Simulation summary

According to RPBE on r²SCAN geometries, amorphous TaB2 with one added Cu atom (relaxed from the largest voids, mean over sites) (remark: not checked against measurements; a learned potential made the glass) has an incorporation energy with respect to bulk Cu of 0.66 eV.
According to r²SCAN on r²SCAN+rVV10 geometries, one Ne atom in methyl-terminated OSG (SiCOH) with Me/Si ≈ 0.33 (Si30C10O55H30 cell) (at one cell's lowest site, centred 2.57 Å from the nearest atom of the undisturbed glass, closest contact Ne to H 2.65 Å) (remark: not checked against measurements; the glass is a bond-switching model) has an E(host + dissolved gas) − E(host) − E(free gas) of -0.05 eV.
At the r²SCAN on r²SCAN+rVV10 geometries level, one Ne atom in a-ZrO2 (at one cell's lowest site, centred 2.37 Å from the nearest atom of the undisturbed glass, closest contact Ne to O 2.44 Å) (remark: not checked against measurements; a learned potential made the glass) shows an E(host + dissolved gas) − E(host) − E(free gas) of 0.38 eV.
At the optB86b-vdW on r²SCAN geometries level, Zn on the Ti site (Zn_Ti) in cubic TiN (Fm-3m, no. 225) (rich limits set by the pure elements or spontaneous vacancies, ignoring other compounds) (remark: not checked against measurements) shows a Zn impurity formation energy in the Ti-rich limit, referenced to bulk Zn of 3.21 eV and a Zn impurity formation energy in the N-rich limit, referenced to bulk Zn of 0.70 eV.
According to HSE06 on r²SCAN geometries, a single added Al atom in borophosphosilicate glass of composition B:P:Si = 3:2:14 (charge +1, Fermi level at mid-gap, mean over cells' lowest sites) (remark: not checked against measurements; the glass is a bond-switching model) has a solution energy with a gas-phase Al atom as reference of -5.42 eV.
At the RPBE on rescaled r²SCAN geometries level, the bound O–vacancy pair, with the vacancy on the Al site, in cubic ScAl3 (Pm-3m, no. 221) (O next to 3 Al and 2 Sc, including the vacancy's formation, O taken from O2 gas, removed Al referred to the pure element) (remark: not checked against measurements) shows a solution energy without ZPE correction of -1.46 eV and a ZPE-corrected solution energy (ZPE from r2SCAN) of -1.44 eV.
At the PBEsol on rescaled r²SCAN geometries level, the bound H–vacancy pair, with the vacancy on the Nb site, in hexagonal NbN (P-6m2, no. 187) (H next to 2 Nb and 4 N, including the vacancy's formation, H taken from H2 gas, removed Nb referred to the pure element) (remark: not checked against measurements) shows a solution energy without ZPE correction of 3.58 eV and a ZPE-corrected solution energy (ZPE from r2SCAN) of 3.70 eV.
At the rev-vdW-DF2 on r²SCAN+rVV10 geometries level, one HCl molecule in hydrogenated amorphous silicon carbide (a-SiC:H, 42 at.% H, Si40C44H60 cell) (at one cell's lowest site, centred 2.93 Å from the nearest atom of the undisturbed glass, closest contact H to H 1.77 Å) (remark: not checked against measurements; the glass is a bond-switching model; for the intact gas, which may also react with the glass) shows an E(host + dissolved gas) − E(host) − E(free gas) of -0.53 eV.
According to PBEsol on r²SCAN geometries, Co on the Mo site (Co_Mo) in tetragonal Mo2N (I4_1/amd, no. 141) (rich limits set by the pure elements or spontaneous vacancies, ignoring other compounds) (remark: not checked against measurements; the host's order may not be its lowest; the perfect host can distort, which makes this less sure; may not be converged with the cell's size) has a Co impurity formation energy in the Mo-rich limit, referenced to bulk Co of 0.37 eV and a Co impurity formation energy in the N-rich limit, referenced to bulk Co of 0.07 eV.
At the PBEsol on rescaled r²SCAN geometries level, the bound O–vacancy pair, with the vacancy on the Ta site, in hexagonal TaN (P-6m2, no. 187) (O next to 2 Ta and 4 N, including the vacancy's formation, O taken from O2 gas, removed Ta referred to the pure element) (remark: not checked against measurements) shows a solution energy without ZPE correction of 2.82 eV and a ZPE-corrected solution energy (ZPE from r2SCAN) of 2.88 eV.
According to r²SCAN+rVV10, one H2O molecule in amorphous SiBCN with 8% H (modelled as Si28B24N54C8H10) (at one cell's lowest site, centred 1.89 Å from the nearest atom of the undisturbed glass, closest contact O to B 1.59 Å) (remark: not checked against measurements; the glass is a bond-switching model; for the intact gas, which may also react with the glass) has an E(host + dissolved gas) − E(host) − E(free gas) of -0.76 eV and a vibrational zero-point contribution to the solution energy E_sol of 0.14 eV.
According to HSE06 on r²SCAN geometries, an extra Tl atom in hydrogenated amorphous silicon nitride (SiN:H) with 20% H (charge +1, Fermi level at mid-gap, mean over cells' lowest sites) (remark: not checked against measurements; the glass is a bond-switching model; the guest binds to a flaw of the glass in some cells) has a solution energy with a gas-phase Tl atom as reference of -0.96 eV.